1. Au4Pd2La [I4/mmm, no. 139]: DFT-r2SCAN V_zz at the La nucleus 1.28 ×10²¹ V/m², EFG asymmetry parameter η at the La site 0.00, absolute value of eQV_zz/h at the lanthanum nucleus 6.37 MHz, frequency of the uppermost La NQR line 1.36 MHz
2. GaAu2MgLa [I-4m2, no. 119]: DFT-r2SCAN V_zz at the Au nucleus 13.2 ×10²¹ V/m², EFG asymmetry parameter η at the Au site 0.99, absolute value of eQV_zz/h at the gold nucleus 175 MHz, frequency of the uppermost Au NQR line 101 MHz
3. ZnOs2U2 [Immm, no. 71]: DFT-r2SCAN V_zz at the Os nucleus 45.2 ×10²¹ V/m², EFG asymmetry parameter η at the Os site 0.33, absolute value of eQV_zz/h at the osmium nucleus 940 MHz, frequency of the uppermost Os NQR line 478 MHz
4. IrIn6O12 [R-3, no. 148]: DFT-r2SCAN V_zz at the Ir nucleus 5.45 ×10²¹ V/m², EFG asymmetry parameter η at the Ir site 0.03
5. PaHg2Cl5 [I4/mmm, no. 139]: r2SCAN+rVV10 V_zz at the Hg nucleus -38.5 ×10²¹ V/m², EFG asymmetry parameter η at the Hg site 0.00, absolute value of eQV_zz/h at the mercury nucleus 360 MHz, frequency of the uppermost Hg NQR line 180 MHz
6. CuPtCa [Imma, no. 74]: DFT-r2SCAN V_zz at the Pt nucleus -34.7 ×10²¹ V/m², EFG asymmetry parameter η at the Pt site 0.36
7. SrAgAu2Al [I-4m2]: DFT-r2SCAN V_zz at the Au nucleus -18.9 ×10²¹ V/m², EFG asymmetry parameter η at the Au site 0.45, absolute value of eQV_zz/h at the gold nucleus 250 MHz, frequency of the uppermost Au NQR line 129 MHz
8. RhPtSn2 [P-3m1]: DFT-r2SCAN V_zz at the Pt nucleus -27.5 ×10²¹ V/m², EFG asymmetry parameter η at the Pt site 0.00
9. PuHg2Rb2Te4 [C2/m, no. 12]: r2SCAN+rVV10 V_zz at the Hg nucleus 11.4 ×10²¹ V/m², EFG asymmetry parameter η at the Hg site 0.68
10. Al3AuLa3Ge2 [P-62m, no. 189]: DFT-r2SCAN V_zz at the Au nucleus -4.99 ×10²¹ V/m², EFG asymmetry parameter η at the Au site 0.00
11. InAuAs2 [P2/m, no. 10]: DFT-r2SCAN V_zz at the Au nucleus 26.4 ×10²¹ V/m², EFG asymmetry parameter η at the Au site 0.33, absolute value of eQV_zz/h at the gold nucleus 349 MHz, frequency of the uppermost Au NQR line 177 MHz
12. PtNi2 [Pnma, no. 62]: DFT-r2SCAN V_zz at the Pt nucleus -4.36 ×10²¹ V/m², EFG asymmetry parameter η at the Pt site 0.65
13. AuGdSe2 [P-421m, no. 113]: DFT-r2SCAN V_zz at the Au nucleus 10.3 ×10²¹ V/m², EFG asymmetry parameter η at the Au site 0.00
14. Au2Mg3Y2 [C2/m, no. 12]: DFT-r2SCAN V_zz at the Au nucleus -12.9 ×10²¹ V/m², EFG asymmetry parameter η at the Au site 0.46, absolute value of eQV_zz/h at the gold nucleus 170 MHz, frequency of the uppermost Au NQR line 88.2 MHz
15. In5IrNa [P4/mmm, no. 123]: DFT-r2SCAN V_zz at the Ir nucleus 2.20 ×10²¹ V/m², EFG asymmetry parameter η at the Ir site 0.00
16. PtRhRu2La6 [R3, no. 146]: DFT-r2SCAN V_zz at the Pt nucleus -20.8 ×10²¹ V/m², EFG asymmetry parameter η at the Pt site 0.00
17. WFePd6 [P4/mmm]: DFT-r2SCAN V_zz at the W nucleus 4.08 ×10²¹ V/m², EFG asymmetry parameter η at the W site 0.40, V_zz at the Fe nucleus 11.7 ×10²¹ V/m², EFG asymmetry parameter η at the Fe site 0.14
18. Sc4AuSe3 [P2/c, no. 13]: DFT-r2SCAN V_zz at the Au nucleus 19.0 ×10²¹ V/m², EFG asymmetry parameter η at the Au site 0.90, absolute value of eQV_zz/h at the gold nucleus 251 MHz, frequency of the uppermost Au NQR line 142 MHz
19. Co3Ir [Pnma]: DFT-r2SCAN V_zz at the Ir nucleus -1.41 ×10²¹ V/m², EFG asymmetry parameter η at the Ir site 0.42, absolute value of eQV_zz/h at the iridium nucleus 27.9 MHz, frequency of the uppermost Ir NQR line 14.3 MHz
20. Pd5IrTi6 [Immm, no. 71]: DFT-r2SCAN V_zz at the Ir nucleus -9.17 ×10²¹ V/m², EFG asymmetry parameter η at the Ir site 0.14, absolute value of eQV_zz/h at the iridium nucleus 181 MHz, frequency of the uppermost Ir NQR line 90.7 MHz
21. Ir4Sc3Si4 [Immm, no. 71]: DFT-r2SCAN V_zz at the Ir nucleus -23.4 ×10²¹ V/m², EFG asymmetry parameter η at the Ir site 0.46, absolute value of eQV_zz/h at the iridium nucleus 461 MHz, frequency of the uppermost Ir NQR line 238 MHz
22. AgPtLa2 [P4/mmm, no. 123]: DFT-r2SCAN V_zz at the Pt nucleus -5.23 ×10²¹ V/m², EFG asymmetry parameter η at the Pt site 0.00
23. L12 TaIr3 [Pm-3m]: DFT-r2SCAN V_zz at the Ir nucleus -1.51 ×10²¹ V/m², EFG asymmetry parameter η at the Ir site 0.00, absolute value of eQV_zz/h at the iridium nucleus 29.7 MHz, frequency of the uppermost Ir NQR line 14.9 MHz
24. La6PtAg [I4/mmm]: DFT-r2SCAN V_zz at the Pt nucleus -6.48 ×10²¹ V/m², EFG asymmetry parameter η at the Pt site 0.00
25. Sr4AuIn3 [P4/mmm]: DFT-r2SCAN V_zz at the Au nucleus -4.69 ×10²¹ V/m², EFG asymmetry parameter η at the Au site 0.00, absolute value of eQV_zz/h at the gold nucleus 62.1 MHz, frequency of the uppermost Au NQR line 31.0 MHz
26. Au2BaSiTe4 [I222, no. 23]: r2SCAN+rVV10 V_zz at the Au nucleus -35.9 ×10²¹ V/m², EFG asymmetry parameter η at the Au site 0.15
27. SnPt3Ca2 [R-3m, no. 166]: DFT-r2SCAN V_zz at the Pt nucleus -18.0 ×10²¹ V/m², EFG asymmetry parameter η at the Pt site 0.50
28. In6Ir4La [I-42m, no. 121]: DFT-r2SCAN V_zz at the Ir nucleus 20.1 ×10²¹ V/m², EFG asymmetry parameter η at the Ir site 0.18
29. CsOsCl6 [R-3m]: r2SCAN+rVV10 V_zz at the Os nucleus 1.16 ×10²¹ V/m², EFG asymmetry parameter η at the Os site 0.00
30. CuPtYSi2 [P4/nmm, no. 129]: DFT-r2SCAN V_zz at the Pt nucleus -4.03 ×10²¹ V/m², EFG asymmetry parameter η at the Pt site 0.00
31. GaMg2Ca8 [C2/m, no. 12]: DFT-r2SCAN V_zz at the Mg nucleus -0.25 ×10²¹ V/m², EFG asymmetry parameter η at the Mg site 0.04, absolute value of eQV_zz/h at the magnesium nucleus 1.19 MHz, frequency of the uppermost Mg NQR line 0.356 MHz, EFG asymmetry parameter η at the Ga site 0.46
32. OsV7 [I4/mmm, no. 139]: DFT-r2SCAN V_zz at the Os nucleus 1.43 ×10²¹ V/m², EFG asymmetry parameter η at the Os site 0.00, absolute value of eQV_zz/h at the osmium nucleus 29.7 MHz, frequency of the uppermost Os NQR line 14.9 MHz